Calculated properties

compound & space group & case & method & remark & result \\
\hline
trigonal strontium digermanide & - & Ba$_\text{Sr}$, 1/9 substitution & DFT-PBE & - & lattice constant a 4.185 Å; lattice constant c 5.207 Å; mean distance from the doped site to its 6 nearest neighbours 3.215 Å; change in volume per atom 1.272 % \\
ordered InSe$_{0.5}$S$_{0.5}$ & P$\bar{6}$m2 & Sb$_\text{Se}$, dopant: Sb, 12.5% & PBE+D3(BJ) & doubtful & lattice constant c 16.65 Å; mean distance from the doped site to its 3 nearest neighbours 2.826 Å \\